First-principles data

Hf2FeRh (space group P4/mmm) / DFT-r2SCAN / lowest zone-centre optic mode frequency (negative when imaginary): 81.91 cm^-1
Nb3Co (space group Fm-3m) / optB88-vdW / elastic constant C44: 64.18 GPa / Poisson's ratio from the Hill-averaged bulk and shear moduli: 0.324 / polycrystalline longitudinal sound velocity: 5.722 km/s / aggregate shear-wave velocity VS: 2.923 km/s / Debye temperature derived from elastic moduli: 387.1 K